Calculated properties

clean m-HfO2(-111), surface Hf atom (bonded to 6 O, and to O of the adsorbate; 1.3 Å below the adsorbate-free surface's top heavy atom) beside reacted SiMe3(OH) (split into C3H9OSi (on Hf) and H (on O)), θ = 0.76 nm⁻²; PBEsol ΔSCF on r2SCAN+rVV10 geometries (remark: its lab check passed, but had no case like this; its calibration, in a metal, may not carry over; other products may be lower; less sure for a transition metal in a compound); binding energy Eb of the hafnium 4f7/2 level with respect to the vacuum level of the surface without adsorbates (calibrated to one measured line): 20.98 eV